Relaxed structures from a DFT study of Cr on Pt's site at the coherent twin boundary on (111) in Pt (Fm-3m)

They can include metastable forms and reference structures, such as a clean host or a free molecule. Learned potentials proposed many of the starting structures, and made any amorphous part.

A guest at one site (CrPt191, net moment 0.4 μB), relaxed in r2SCAN:
192
Lattice="8.3613 -4.8274 0 0 9.6548 0 0 0 36.4897" pbc="T T T"
Pt 2.787 0.023 0.003
Pt 1.413 2.402 0.003
Pt 4.161 2.402 0.003
Pt 5.574 -3.218 2.239
Pt 1.41 -0.777 2.239
Pt 4.164 -0.777 2.239
Pt 6.967 -0.804 2.239
Pt 0.033 1.61 2.239
Cr 2.787 1.609 2.238
Pt 5.542 1.61 2.239
Pt 1.41 3.994 2.239
Pt 4.165 3.994 2.239
Pt 6.968 4.023 2.239
Pt 0 6.437 2.239
Pt 2.787 6.436 2.239
Pt 6.982 -4.012 4.506
Pt 5.557 -1.603 4.506
Pt 8.348 -1.601 4.508
Pt 1.414 0.817 4.472
Pt 4.16 0.817 4.472
Pt 6.954 0.816 4.506
Pt 2.787 3.194 4.472
Pt 5.588 3.226 4.508
Pt 1.391 5.614 4.506
Pt 4.183 5.614 4.506
Pt 2.787 8.03 4.508
Pt 0.017 8.052 4.506
Pt 6.963 -2.41 6.781
Pt 0.001 0.001 6.78
Pt 2.787 -0.001 6.759
Pt 5.573 0.001 6.78
Pt 8.356 0.002 6.781
Pt 1.393 2.414 6.759
Pt 4.182 2.414 6.759
Pt 6.972 2.418 6.781
Pt 2.787 4.826 6.78
Pt 5.58 4.829 6.781
Pt 1.395 7.235 6.781
Pt 4.179 7.235 6.781
Pt 5.574 -3.218 9.084
Pt 1.39 -0.801 9.076
Pt 4.184 -0.801 9.076
Pt 6.977 -0.81 9.089
Pt 0.001 1.605 9.076
Pt 2.787 1.609 9.062
Pt 5.573 1.605 9.076
Pt 1.398 4.024 9.076
Pt 4.176 4.024 9.076
Pt 6.959 4.018 9.089
Pt 0 6.437 9.084
Pt 2.787 6.447 9.089
Pt 4.182 -2.411 11.385
Pt 6.97 -2.416 11.385
Pt 2.787 0.002 11.376
Pt 5.575 -0.001 11.383
Pt 1.395 2.413 11.376
Pt 4.179 2.413 11.376
Pt 6.966 2.411 11.385
Pt 0.003 4.827 11.385
Pt 2.787 4.829 11.383
Pt 5.571 4.827 11.385
Pt 8.36 4.827 11.383
Pt 1.393 7.244 11.385
Pt 6.968 -4.023 13.656
Pt 2.787 -1.608 13.655
Pt 5.574 -1.609 13.656
Pt 1.394 0.805 13.651
Pt 4.18 0.805 13.651
Pt 6.968 0.805 13.656
Pt 0.001 3.218 13.655
Pt 2.787 3.218 13.651
Pt 5.573 3.218 13.655
Pt 1.394 5.632 13.656
Pt 4.181 5.632 13.656
Pt 0 8.046 13.656
Pt 5.574 -3.218 15.93
Pt 1.394 -0.804 15.929
Pt 4.18 -0.804 15.929
Pt 6.968 -0.805 15.93
Pt 0 1.609 15.929
Pt 2.787 1.609 15.927
Pt 5.574 1.609 15.929
Pt 1.394 4.022 15.929
Pt 4.18 4.022 15.929
Pt 6.968 4.023 15.93
Pt 0 6.437 15.93
Pt 2.787 6.437 15.93
Pt 4.181 -2.414 18.207
Pt 6.968 -2.414 18.207
Pt 0 0 18.206
Pt 2.787 0 18.206
Pt 5.574 0 18.206
Pt 1.394 2.414 18.206
Pt 4.18 2.414 18.206
Pt 6.968 2.414 18.207
Pt 0 4.827 18.207
Pt 2.787 4.827 18.206
Pt 5.574 4.827 18.207
Pt 1.394 7.241 18.207
Pt 6.968 -4.023 20.484
Pt 2.787 -1.609 20.484
Pt 5.574 -1.609 20.484
Pt 1.394 0.805 20.484
Pt 4.18 0.805 20.484
Pt 6.968 0.804 20.484
Pt 0 3.218 20.484
Pt 2.787 3.218 20.484
Pt 5.574 3.218 20.484
Pt 1.394 5.632 20.484
Pt 4.18 5.632 20.484
Pt 0 8.046 20.484
Pt 5.574 -3.218 22.758
Pt 1.394 -0.804 22.759
Pt 4.18 -0.804 22.759
Pt 6.968 -0.804 22.759
Pt 0 1.609 22.759
Pt 2.787 1.609 22.761
Pt 5.574 1.609 22.759
Pt 1.394 4.022 22.759
Pt 4.181 4.022 22.759
Pt 6.968 4.023 22.759
Pt 0 6.437 22.758
Pt 2.787 6.436 22.759
Pt 4.18 -2.414 25.03
Pt 6.968 -2.413 25.03
Pt 0.001 0.001 25.031
Pt 2.787 0.001 25.034
Pt 5.573 0.001 25.031
Pt 1.394 2.413 25.034
Pt 4.18 2.413 25.034
Pt 6.968 2.414 25.03
Pt 0 4.827 25.03
Pt 2.787 4.826 25.031
Pt 5.574 4.827 25.03
Pt 1.394 7.241 25.03
Pt 6.967 -4.023 27.331
Pt 2.787 -1.609 27.333
Pt 5.574 -1.609 27.331
Pt 1.393 0.804 27.338
Pt 4.181 0.804 27.338
Pt 6.968 0.804 27.331
Pt 0 3.218 27.333
Pt 2.787 3.219 27.338
Pt 5.574 3.218 27.333
Pt 1.394 5.632 27.331
Pt 4.181 5.632 27.331
Pt 0 8.046 27.331
Pt 4.181 -2.412 29.633
Pt 6.969 -2.415 29.633
Pt 0.001 0 29.636
Pt 2.787 0.001 29.642
Pt 5.573 0 29.636
Pt 1.395 2.413 29.642
Pt 4.18 2.413 29.642
Pt 6.967 2.413 29.633
Pt 0.001 4.827 29.633
Pt 2.787 4.827 29.636
Pt 5.573 4.827 29.633
Pt 1.393 7.242 29.633
Pt 5.574 -3.218 31.903
Pt 1.395 -0.803 31.911
Pt 4.179 -0.803 31.911
Pt 6.964 -0.803 31.899
Pt 0.002 1.61 31.911
Pt 2.787 1.609 31.925
Pt 5.572 1.61 31.911
Pt 1.394 4.021 31.911
Pt 4.181 4.021 31.911
Pt 6.971 4.025 31.899
Pt 0 6.437 31.903
Pt 2.787 6.433 31.899
Pt 2.787 -1.609 34.181
Pt 5.578 -1.611 34.18
Pt 1.393 0.804 34.202
Pt 4.181 0.804 34.202
Pt 6.971 0.802 34.18
Pt 0 3.218 34.181
Pt 2.787 3.219 34.202
Pt 5.575 3.218 34.181
Pt 8.357 3.217 34.18
Pt 1.394 5.636 34.18
Pt 4.18 5.636 34.18
Pt 6.964 5.629 34.18
Pt 4.183 -2.397 36.461
Pt 6.981 -2.424 36.461
Pt 5.588 -0.008 36.458
Pt 6.955 2.403 36.461
Pt 0.016 4.821 36.461
Pt 2.787 4.843 36.458
Pt 5.558 4.821 36.461
Pt 8.348 4.82 36.458
Pt 1.391 7.258 36.461

A guest at one site (CrPt191, net moment 1.5 μB), relaxed in r2SCAN:
192
Lattice="8.3613 -4.8274 0 0 9.6548 0 0 0 36.4897" pbc="T T T"
Pt 5.574 -3.218 2.238
Pt 1.395 -0.804 2.248
Pt 4.179 -0.804 2.248
Pt 6.963 -0.802 2.235
Pt 0.002 1.61 2.248
Pt 5.573 1.61 2.248
Pt 1.393 4.021 2.248
Pt 4.181 4.021 2.248
Pt 6.972 4.025 2.235
Pt 0 6.437 2.238
Pt 2.787 6.432 2.235
Pt 2.787 1.609 2.26
Pt 5.576 -1.61 4.516
Pt 8.36 -1.608 4.515
Pt 1.394 0.805 4.54
Pt 4.18 0.805 4.54
Pt 6.969 0.803 4.516
Pt 2.787 3.217 4.54
Pt 5.576 3.219 4.515
Pt 8.359 3.218 4.516
Pt 1.394 5.634 4.516
Pt 4.18 5.634 4.516
Pt 6.966 5.631 4.516
Pt 2.787 8.044 4.515
Pt 4.183 -2.401 6.789
Pt 6.978 -2.423 6.789
Pt 2.787 0.017 6.824
Pt 5.587 -0.007 6.792
Pt 1.409 2.405 6.824
Pt 4.166 2.405 6.824
Pt 6.958 2.405 6.789
Pt 0.013 4.823 6.789
Pt 2.787 4.842 6.792
Pt 5.562 4.823 6.789
Pt 8.348 4.82 6.792
Pt 1.391 7.254 6.789
Pt 5.574 -3.218 9.085
Pt 1.408 -0.768 9.085
Pt 4.166 -0.768 9.085
Pt 6.976 -0.81 9.085
Pt 0.039 1.603 9.085
Cr 2.787 1.609 9.085
Pt 5.535 1.603 9.085
Pt 1.418 3.992 9.085
Pt 4.156 3.992 9.085
Pt 6.959 4.018 9.085
Pt 0 6.437 9.085
Pt 2.787 6.447 9.085
Pt 2.787 0.017 11.346
Pt 1.409 2.405 11.346
Pt 4.166 2.405 11.346
Pt 4.183 -2.401 11.381
Pt 6.978 -2.423 11.381
Pt 5.587 -0.007 11.379
Pt 6.958 2.405 11.381
Pt 0.013 4.823 11.381
Pt 2.787 4.842 11.379
Pt 5.562 4.823 11.381
Pt 8.348 4.82 11.379
Pt 1.391 7.254 11.381
Pt 1.394 0.805 13.631
Pt 4.18 0.805 13.631
Pt 2.787 3.217 13.631
Pt 5.576 -1.61 13.655
Pt 8.36 -1.608 13.656
Pt 6.969 0.803 13.655
Pt 5.576 3.219 13.656
Pt 8.359 3.218 13.655
Pt 1.394 5.634 13.655
Pt 4.18 5.634 13.655
Pt 6.966 5.631 13.655
Pt 2.787 8.044 13.656
Pt 5.574 -3.218 15.932
Pt 1.395 -0.804 15.923
Pt 4.179 -0.804 15.923
Pt 6.963 -0.802 15.935
Pt 0.002 1.61 15.923
Pt 2.787 1.609 15.91
Pt 5.573 1.61 15.923
Pt 1.393 4.021 15.923
Pt 4.181 4.021 15.923
Pt 6.972 4.025 15.935
Pt 0 6.437 15.932
Pt 2.787 6.432 15.935
Pt 4.181 -2.413 18.207
Pt 6.968 -2.414 18.207
Pt 0.001 0.001 18.203
Pt 2.787 0.001 18.197
Pt 5.573 0.001 18.203
Pt 1.394 2.413 18.197
Pt 4.18 2.413 18.197
Pt 6.967 2.413 18.207
Pt 0.001 4.827 18.207
Pt 2.787 4.826 18.203
Pt 5.573 4.827 18.207
Pt 1.393 7.242 18.207
Pt 6.967 -4.023 20.483
Pt 2.787 -1.608 20.481
Pt 5.575 -1.609 20.483
Pt 1.393 0.804 20.475
Pt 4.181 0.804 20.475
Pt 6.968 0.804 20.483
Pt 0.001 3.218 20.481
Pt 2.787 3.219 20.475
Pt 5.573 3.218 20.481
Pt 1.394 5.632 20.483
Pt 4.18 5.632 20.483
Pt -0.001 8.046 20.483
Pt 5.574 -3.218 22.759
Pt 1.393 -0.804 22.755
Pt 4.181 -0.804 22.755
Pt 6.968 -0.805 22.757
Pt 0.001 1.609 22.755
Pt 2.787 1.609 22.751
Pt 5.574 1.609 22.755
Pt 1.394 4.023 22.755
Pt 4.18 4.023 22.755
Pt 6.967 4.022 22.757
Pt 0 6.437 22.759
Pt 2.787 6.437 22.757
Pt 4.181 -2.413 25.029
Pt 6.968 -2.414 25.029
Pt 0 0 25.028
Pt 2.787 0.001 25.026
Pt 5.574 0 25.028
Pt 1.394 2.413 25.026
Pt 4.18 2.413 25.026
Pt 6.967 2.413 25.029
Pt 0.001 4.827 25.029
Pt 2.787 4.827 25.028
Pt 5.574 4.827 25.029
Pt 1.394 7.242 25.029
Pt 6.968 -4.023 27.33
Pt 2.787 -1.609 27.33
Pt 5.574 -1.609 27.33
Pt 1.394 0.805 27.33
Pt 4.181 0.805 27.33
Pt 6.968 0.805 27.33
Pt 0 3.218 27.33
Pt 2.787 3.218 27.33
Pt 5.574 3.218 27.33
Pt 1.393 5.632 27.33
Pt 4.181 5.632 27.33
Pt 0 8.046 27.33
Pt 4.181 -2.413 29.632
Pt 6.968 -2.414 29.632
Pt 0 0 29.632
Pt 2.787 0.001 29.634
Pt 5.574 0 29.632
Pt 1.394 2.413 29.634
Pt 4.18 2.413 29.634
Pt 6.967 2.413 29.632
Pt 0.001 4.827 29.632
Pt 2.787 4.827 29.632
Pt 5.574 4.827 29.632
Pt 1.394 7.242 29.632
Pt 5.574 -3.218 31.902
Pt 1.393 -0.804 31.905
Pt 4.181 -0.804 31.905
Pt 6.968 -0.805 31.903
Pt 0.001 1.609 31.905
Pt 2.787 1.609 31.91
Pt 5.574 1.609 31.905
Pt 1.394 4.023 31.905
Pt 4.18 4.023 31.905
Pt 6.967 4.022 31.903
Pt 0 6.437 31.902
Pt 2.787 6.437 31.903
Pt 6.967 -4.023 34.177
Pt 2.787 -1.608 34.18
Pt 5.575 -1.609 34.177
Pt 1.393 0.804 34.185
Pt 4.181 0.804 34.185
Pt 6.968 0.804 34.177
Pt 0.001 3.218 34.18
Pt 2.787 3.219 34.185
Pt 5.573 3.218 34.18
Pt 1.394 5.632 34.177
Pt 4.18 5.632 34.177
Pt -0.001 8.046 34.177
Pt 4.181 -2.413 36.453
Pt 6.968 -2.414 36.453
Pt 0.001 0.001 36.457
Pt 2.787 0.001 36.463
Pt 5.573 0.001 36.457
Pt 1.394 2.413 36.463
Pt 4.18 2.413 36.463
Pt 6.967 2.413 36.453
Pt 0.001 4.827 36.453
Pt 2.787 4.826 36.457
Pt 5.573 4.827 36.453
Pt 1.393 7.242 36.453

A guest at one site (CrPt191, net moment 0.9 μB), relaxed in r2SCAN:
192
Lattice="8.3613 -4.8274 0 0 9.6548 0 0 0 36.4897" pbc="T T T"
Pt 5.575 -3.219 2.243
Pt 4.184 -0.808 2.242
Pt 6.969 -0.8 2.242
Pt 2.786 1.609 2.243
Pt 5.569 1.608 2.242
Pt 1.392 4.028 2.242
Pt 4.177 4.019 2.242
Pt 0 6.437 2.243
Pt 2.792 6.435 2.242
Pt 1.394 -0.805 2.267
Pt 0 1.61 2.267
Pt 6.967 4.023 2.267
Pt 2.801 -1.617 4.519
Pt 5.592 -1.617 4.519
Pt 4.165 0.793 4.519
Pt 6.965 0.824 4.519
Pt 0 3.234 4.519
Pt 2.769 3.211 4.519
Pt 5.56 3.21 4.519
Pt 4.196 5.62 4.519
Pt 1.396 5.651 4.519
Pt 6.989 -4.035 4.558
Pt 1.372 0.792 4.558
Pt 0 8.071 4.558
Pt 4.186 -2.417 6.781
Pt 6.986 -2.441 6.786
Cr 0 0 6.806
Pt 2.755 -0.003 6.786
Pt 5.574 0 6.776
Pt 1.375 2.387 6.786
Pt 4.175 2.411 6.781
Pt 6.982 2.443 6.786
Pt 0 4.833 6.781
Pt 2.787 4.827 6.776
Pt 5.607 4.825 6.786
Pt 1.38 7.271 6.786
Pt 5.566 -3.213 9.082
Pt 1.385 -0.8 9.053
Pt 4.174 -0.796 9.073
Pt 6.964 -0.815 9.073
Pt 0 1.6 9.053
Pt 2.796 1.614 9.082
Pt 5.585 1.611 9.073
Pt 1.397 4.013 9.073
Pt 4.188 4.031 9.073
Pt 6.976 4.028 9.053
Pt 0 6.427 9.082
Pt 2.776 6.438 9.073
Pt 4.177 -2.412 11.377
Pt 6.967 -2.417 11.378
Pt 0 0 11.368
Pt 2.785 0.002 11.378
Pt 5.574 0 11.377
Pt 1.394 2.411 11.378
Pt 4.184 2.416 11.377
Pt 6.971 2.415 11.378
Pt 0 4.823 11.377
Pt 2.787 4.827 11.377
Pt 5.576 4.829 11.378
Pt 1.391 7.242 11.378
Pt 6.967 -4.023 13.648
Pt 2.787 -1.609 13.649
Pt 1.394 0.805 13.648
Pt 0 3.218 13.649
Pt 5.575 3.219 13.649
Pt 0 8.045 13.648
Pt 5.572 -1.608 13.654
Pt 4.182 0.806 13.654
Pt 6.968 0.802 13.654
Pt 2.789 3.219 13.654
Pt 1.393 5.63 13.654
Pt 4.179 5.633 13.654
Pt 5.574 -3.218 15.928
Pt 1.393 -0.804 15.924
Pt 4.18 -0.804 15.928
Pt 6.968 -0.805 15.928
Pt 0 1.609 15.924
Pt 2.787 1.609 15.928
Pt 5.575 1.61 15.928
Pt 1.393 4.022 15.928
Pt 4.181 4.023 15.928
Pt 6.968 4.023 15.924
Pt 0 6.436 15.928
Pt 2.787 6.437 15.928
Pt 4.181 -2.414 18.205
Pt 6.968 -2.414 18.203
Pt 0 0 18.202
Pt 2.787 0 18.203
Pt 5.574 0 18.206
Pt 1.393 2.414 18.203
Pt 4.18 2.413 18.205
Pt 6.968 2.414 18.203
Pt 0 4.828 18.205
Pt 2.787 4.827 18.206
Pt 5.574 4.827 18.203
Pt 1.394 7.241 18.203
Pt 6.968 -4.023 20.48
Pt 2.787 -1.609 20.481
Pt 5.575 -1.609 20.482
Pt 1.393 0.804 20.48
Pt 4.18 0.804 20.482
Pt 6.968 0.805 20.482
Pt 0 3.218 20.481
Pt 2.787 3.218 20.482
Pt 5.574 3.218 20.481
Pt 1.394 5.632 20.482
Pt 4.181 5.632 20.482
Pt 0 8.046 20.48
Pt 5.574 -3.218 22.756
Pt 1.393 -0.804 22.756
Pt 4.18 -0.805 22.757
Pt 6.968 -0.805 22.757
Pt 0 1.609 22.756
Pt 2.787 1.609 22.756
Pt 5.574 1.609 22.757
Pt 1.393 4.023 22.757
Pt 4.181 4.023 22.757
Pt 6.968 4.023 22.756
Pt 0 6.437 22.756
Pt 2.787 6.437 22.757
Pt 4.181 -2.414 25.028
Pt 6.968 -2.414 25.029
Pt 0 0 25.03
Pt 2.787 0 25.029
Pt 5.574 0 25.028
Pt 1.393 2.413 25.029
Pt 4.181 2.414 25.028
Pt 6.968 2.414 25.029
Pt 0 4.827 25.028
Pt 2.787 4.827 25.028
Pt 5.575 4.827 25.029
Pt 1.393 7.242 25.029
Pt 6.968 -4.023 27.333
Pt 2.787 -1.609 27.332
Pt 5.574 -1.609 27.33
Pt 1.394 0.805 27.333
Pt 4.181 0.804 27.33
Pt 6.968 0.805 27.33
Pt 0 3.218 27.332
Pt 2.787 3.218 27.33
Pt 5.574 3.218 27.332
Pt 1.394 5.632 27.33
Pt 4.181 5.632 27.33
Pt 0 8.046 27.333
Pt 4.182 -2.414 29.632
Pt 6.969 -2.414 29.634
Pt 0 0 29.639
Pt 2.787 -0.001 29.634
Pt 5.574 0 29.631
Pt 1.393 2.414 29.634
Pt 4.179 2.413 29.632
Pt 6.967 2.414 29.634
Pt 0 4.829 29.632
Pt 2.787 4.827 29.631
Pt 5.575 4.827 29.634
Pt 1.394 7.242 29.634
Pt 5.575 -3.219 31.905
Pt 1.394 -0.805 31.911
Pt 4.181 -0.805 31.903
Pt 6.968 -0.804 31.903
Pt 0 1.61 31.911
Pt 2.786 1.609 31.905
Pt 5.574 1.609 31.903
Pt 1.393 4.023 31.903
Pt 4.18 4.022 31.903
Pt 6.967 4.023 31.911
Pt 0 6.438 31.905
Pt 2.788 6.436 31.903
Pt 6.969 -4.023 34.187
Pt 2.786 -1.609 34.181
Pt 5.575 -1.609 34.178
Pt 1.393 0.804 34.187
Pt 4.18 0.804 34.178
Pt 6.967 0.806 34.178
Pt 0 3.218 34.181
Pt 2.786 3.218 34.178
Pt 5.575 3.219 34.181
Pt 1.394 5.633 34.178
Pt 4.181 5.631 34.178
Pt 0 8.047 34.187
Pt 4.177 -2.412 36.449
Pt 4.184 2.416 36.449
Pt 0 4.823 36.449
Pt 6.968 -2.416 36.462
Pt 0 0 36.476
Pt 2.785 0.001 36.462
Pt 5.574 0 36.453
Pt 1.394 2.412 36.462
Pt 6.97 2.415 36.462
Pt 2.787 4.827 36.453
Pt 5.576 4.828 36.462
Pt 1.392 7.242 36.462

A guest at one site (CrPt191, net moment 0.1 μB), relaxed in r2SCAN:
192
Lattice="8.3613 -4.8274 0 0 9.6548 0 0 0 36.4897" pbc="T T T"
Pt 4.194 -0.812 2.244
Pt 6.984 -0.811 2.247
Pt 5.561 1.599 2.247
Pt 8.359 1.626 2.247
Pt 1.394 4.038 2.244
Pt 4.165 4.017 2.247
Pt 6.955 4.015 2.244
Pt 5.588 6.426 2.247
Pt 2.79 6.453 2.247
Pt 1.394 -0.781 2.279
Pt 0.02 1.598 2.279
Pt 2.767 1.598 2.279
Pt 7.001 -4.023 4.514
Pt 2.77 -1.58 4.514
Pt 5.574 -1.609 4.513
Cr 1.394 0.805 4.518
Pt 4.147 0.804 4.514
Pt 6.968 0.805 4.513
Pt 0.017 3.189 4.514
Pt 2.77 3.189 4.514
Pt 5.574 3.218 4.513
Pt 1.394 5.632 4.513
Pt 4.181 5.632 4.513
Pt 0.017 8.075 4.514
Pt 0.02 0.012 6.747
Pt 2.767 0.012 6.747
Pt 1.394 2.391 6.747
Pt 6.955 -2.406 6.779
Pt 5.561 0.01 6.776
Pt 8.359 -0.016 6.776
Pt 4.193 2.421 6.779
Pt 6.983 2.42 6.776
Pt 2.79 4.811 6.776
Pt 5.587 4.838 6.776
Pt 1.394 7.226 6.779
Pt 4.165 7.247 6.776
Pt 1.394 -0.803 9.059
Pt 4.193 -0.812 9.082
Pt 6.972 -0.804 9.082
Pt 0.001 1.609 9.059
Pt 2.786 1.609 9.059
Pt 5.572 1.605 9.082
Pt 8.359 1.613 9.082
Pt 1.394 4.037 9.082
Pt 4.176 4.023 9.082
Pt 6.956 4.016 9.082
Pt 2.79 6.44 9.082
Pt 5.576 6.433 9.082
Pt 4.182 -2.415 11.386
Pt 6.971 -2.416 11.378
Pt 0 0 11.37
Pt 2.787 0 11.37
Pt 5.576 -0.001 11.386
Pt 1.394 2.413 11.37
Pt 4.177 2.412 11.378
Pt 6.966 2.413 11.386
Pt 0 4.829 11.386
Pt 2.787 4.829 11.386
Pt 5.573 4.827 11.386
Pt 1.394 7.245 11.378
Pt 1.394 0.805 13.644
Pt 6.969 -4.024 13.651
Pt 2.787 -1.608 13.651
Pt 5.576 -1.61 13.656
Pt 4.179 0.804 13.651
Pt 6.968 0.805 13.657
Pt 0.001 3.218 13.651
Pt 2.786 3.218 13.651
Pt 5.572 3.217 13.656
Pt 1.394 5.634 13.656
Pt 4.181 5.632 13.657
Pt 0 8.047 13.651
Pt 5.575 -3.218 15.93
Pt 1.394 -0.804 15.925
Pt 4.18 -0.804 15.928
Pt 6.968 -0.805 15.93
Pt 0.001 1.609 15.925
Pt 2.787 1.609 15.925
Pt 5.574 1.609 15.93
Pt 1.394 4.022 15.928
Pt 4.18 4.022 15.93
Pt 6.968 4.023 15.928
Pt 0 6.437 15.93
Pt 2.787 6.437 15.93
Pt 4.181 -2.414 18.206
Pt 6.968 -2.414 18.205
Pt 0 0 18.204
Pt 2.787 0 18.204
Pt 5.574 0 18.206
Pt 1.394 2.413 18.204
Pt 4.18 2.413 18.205
Pt 6.968 2.414 18.206
Pt 0 4.827 18.206
Pt 2.787 4.827 18.206
Pt 5.574 4.827 18.206
Pt 1.394 7.242 18.205
Pt 6.968 -4.023 20.482
Pt 2.787 -1.609 20.482
Pt 5.574 -1.609 20.482
Pt 1.394 0.805 20.482
Pt 4.18 0.804 20.482
Pt 6.968 0.805 20.483
Pt 0 3.218 20.482
Pt 2.787 3.218 20.482
Pt 5.574 3.218 20.482
Pt 1.394 5.632 20.482
Pt 4.181 5.632 20.483
Pt 0 8.046 20.482
Pt 5.574 -3.218 22.758
Pt 1.394 -0.804 22.758
Pt 4.181 -0.805 22.758
Pt 6.968 -0.805 22.758
Pt 0 1.609 22.758
Pt 2.787 1.609 22.758
Pt 5.574 1.609 22.758
Pt 1.394 4.023 22.758
Pt 4.181 4.023 22.758
Pt 6.968 4.023 22.758
Pt 0 6.437 22.758
Pt 2.787 6.437 22.758
Pt 4.18 -2.413 25.029
Pt 6.968 -2.414 25.03
Pt 0.001 0 25.031
Pt 2.787 0 25.031
Pt 5.574 0 25.029
Pt 1.394 2.413 25.031
Pt 4.18 2.413 25.03
Pt 6.968 2.414 25.029
Pt 0 4.827 25.029
Pt 2.787 4.827 25.029
Pt 5.575 4.827 25.029
Pt 1.394 7.242 25.03
Pt 6.968 -4.023 27.333
Pt 2.787 -1.609 27.333
Pt 5.575 -1.609 27.331
Pt 1.394 0.805 27.337
Pt 4.18 0.804 27.333
Pt 6.968 0.805 27.33
Pt 0 3.218 27.333
Pt 2.787 3.218 27.333
Pt 5.574 3.218 27.331
Pt 1.394 5.632 27.331
Pt 4.181 5.632 27.33
Pt 0 8.046 27.333
Pt 4.181 -2.414 29.633
Pt 6.969 -2.414 29.635
Pt 0 0 29.639
Pt 2.787 0 29.639
Pt 5.575 0 29.633
Pt 1.394 2.414 29.639
Pt 4.18 2.413 29.635
Pt 6.967 2.414 29.633
Pt 0 4.828 29.633
Pt 2.787 4.828 29.633
Pt 5.574 4.827 29.633
Pt 1.394 7.242 29.635
Pt 5.575 -3.219 31.904
Pt 1.394 -0.803 31.913
Pt 4.18 -0.804 31.907
Pt 6.969 -0.805 31.904
Pt 0.001 1.609 31.913
Pt 2.786 1.609 31.913
Pt 5.573 1.608 31.904
Pt 1.394 4.022 31.907
Pt 4.18 4.023 31.904
Pt 6.969 4.023 31.907
Pt 0 6.438 31.904
Pt 2.787 6.438 31.904
Pt 6.969 -4.022 34.186
Pt 2.786 -1.608 34.186
Pt 5.571 -1.607 34.174
Pt 1.394 0.805 34.199
Pt 4.179 0.805 34.186
Pt 6.968 0.805 34.178
Pt 0 3.216 34.186
Pt 2.787 3.216 34.186
Pt 5.578 3.22 34.174
Pt 1.394 5.628 34.174
Pt 4.181 5.632 34.178
Pt 0.002 8.047 34.186
Pt 4.185 -2.415 36.456
Pt 6.967 -2.413 36.456
Pt 0 0 36.479
Pt 2.788 0 36.479
Pt 5.578 -0.003 36.456
Pt 1.394 2.414 36.479
Pt 4.181 2.414 36.456
Pt 6.964 2.412 36.456
Pt 0.001 4.832 36.456
Pt 2.786 4.832 36.456
Pt 5.571 4.825 36.456
Pt 1.394 7.24 36.456
